an extra Na atom in amorphous Na2Si2O5, charge +1, mean over cells; DFT (r2SCAN) (remark: a learned potential made the glass); Bader charge on the sodium (Na) atom at the migration transition state 0.90 e; N↑ − N↓ at the saddle point of migration 0 μ_B; distance between Na and the closest neighboring atom in the activated state of migration 2.29 Å; E_strain of the glass (transition state of migration) 1.07 eV
interstitial Na in amorphous WO3, net charge +1, mean of per-cell minimum-energy sites; DFT (r2SCAN) (remark: a learned potential made the glass); Na Bader charge 0.94 e; M_tot 0 μ_B
ZnO in P63mc, interstitial Na at the inversion domain boundary of the type IDB* on (10-10), charge +1; DFT (r2SCAN); sodium Bader net charge at the most energetically favourable site within the fault 0.83 e; shortest interatomic distance from Na at its lowest-energy position in the fault 2.18 Å; Bader charge on Na in the bulk-like region far from the fault 0.82 e; nearest-neighbor distance of Na far from the fault 2.148 Å
Na at an Ta site in a-Ta75Si25, sample mean, one value per site; DFT (r2SCAN) (remark: a learned potential made the glass); Na Bader charge 0.71 e; Bader region volume of the Na atom 6.7 Å3; magnetic moment on Na 0.0 μ_B; shortest Na–X distance (X = any atom) 2.54 Å
an extra Na atom in hydrogenated amorphous silicon carbonitride (SiCN:H) with 39% H, charge 0, mean over cells; DFT (r2SCAN) (remark: the glass is a bond-switching model; charge or spin leaves the guest in some cells); Bader charge on the sodium (Na) atom at the migration transition state 0.70 e; N↑ − N↓ at the saddle point of migration 1 μ_B; distance between Na and the closest neighboring atom in the activated state of migration 2.21 Å; E_strain of the glass (transition state of migration) 1.25 eV
MoSi2 in I4/mmm, Na migration by the vacancy mechanism, on Si's site, paired with a vacancy of Si; DFT (r2SCAN); Bader charge on Na in the most stable configuration 0.75 e; Na magnetic moment in the lowest-energy configuration 0.0 μ_B; relaxation volume in the lowest-energy state 4.3 Å3; shortest Na-Mo distance in the lowest-energy state 2.61 Å; shortest Na-Si distance in the lowest-energy state 2.61 Å
an extra Na atom in amorphous Nb2O5, charge +1, mean over cells; DFT (r2SCAN) (remark: a learned potential made the glass); Bader charge on the sodium (Na) atom at the migration transition state 0.88 e; N↑ − N↓ at the saddle point of migration 0 μ_B; distance between Na and the closest neighboring atom in the activated state of migration 2.13 Å; E_strain of the glass (transition state of migration) 0.74 eV
one Na atom on a free-standing 1H-MoSe2 sheet with an O impurity on one Se site of the upper surface, landing site when arriving from above; r2SCAN+rVV10; Na Bader charge 0.92 e; minimum Na–O separation 2.18 Å; minimum Na–Mo separation 3.36 Å
one sodium atom on free-standing graphene with a six-atom hole (one ring) whose 6 rim atoms each carry one hydrogen atom, where the atom settles on the sheet; r2SCAN+rVV10; Na Bader charge 0.91 e; m_Hirshfeld(Na) 0.00 μ_B; M_tot 0 μ_B; minimum Na–C separation 2.54 Å
free-standing monolayer 1H-MoS2 with one Re_Mo substitutional defect and one adsorbed Na atom, where the atom settles on the sheet; r2SCAN+rVV10; Na Bader charge 0.91 e; m_Hirshfeld(Na) 0.00 μ_B; M_tot 0 μ_B; minimum Na–S separation 2.74 Å
an extra Na atom in amorphous Ru50Ta50, relaxed from the largest voids, mean over sites; DFT (r2SCAN) (remark: a learned potential made the glass); net atomic charge of Na at its resting site from Bader analysis 0.71 e; volume enclosed by the zero-flux surfaces around Na at its equilibrium site 6.7 Å3; magnetic moment on Na at its relaxed site 0.0 μ_B; shortest Na–X distance (X = any atom), relaxed geometry 2.58 Å
TiAlN2 in #141, sodium dopant on an aluminum site (Na_Al), alloy with an ordered atomic arrangement; DFT (r2SCAN); net Bader charge of sodium 0.81 e; magnetic moment on the Na atom 0.0 μ_B; relaxation volume 3.9 Å3; nearest Na–N separation 2.15 Å
interstitial Na in amorphous Al2O3, net charge +1, mean of per-cell minimum-energy sites; DFT (r2SCAN) (remark: a learned potential made the glass); Na Bader charge 0.87 e; M_tot 0 μ_B
CuAl2 in I4/mcm, Na on Cu's site; DFT (r2SCAN); net Bader charge of sodium 0.69 e; magnetic moment on the Na atom 0.0 μ_B; relaxation volume 15.3 Å3; nearest Na–Cu separation 2.44 Å; nearest Na–Al separation 2.74 Å